ωB97M-V//r²SCAN+rVV10 run on amorphous HfO₂ surface with 6.7 OH per nm², after Ru(cymene)(chd) adsorption via H transfer from O-H* to chd, giving O-Ru(cymene)(chd·H)*, reaction Ru(cymene)(chd·H)* + H2 → RuH(cymene)(chd·H)* + H* (with that H on an atom that held the fragment), 1.19 nm² cell (remark: not checked against measurements; a lower path may exist; one patch of a glass that a learned potential made) finished: activation energy from the adsorbed state = 1.98 eV, E_TS − E(separated reactants) = 1.82 eV
rev-vdW-DF2//r²SCAN+rVV10 run on TiN(111) with θ(O) = 1 at the next N sites and θ(H) = 1/3 on top of the O, reaction Ru(C6H6)(chd) → C12H13Ru* + H* (by C-H scission; Ru(C6H6)(chd) = (benzene)(1,3-cyclohexadiene)ruthenium), 0.93 nm² cell (remark: r2SCAN+rVV10 missed its lab check on barriers; a higher saddle may lie on the way; a structure isn't fully relaxed; other bonds change too) finished: activation energy from the adsorbed state = 2.83 eV, E_TS − E(separated reactants) = 2.01 eV